DFT results

PET-OMat-S (machine-learned potential) predicts that Mg2PCl [No. 115] has a lowest zone-center optical phonon frequency (negative if imaginary) of -121.3 cm^-1.
MACE-MPA-0 (machine-learned potential) predicts that Ni2PtFe [No. 10] has a GH of 94.25 GPa and a Hill-averaged Young's modulus of 246.7 GPa.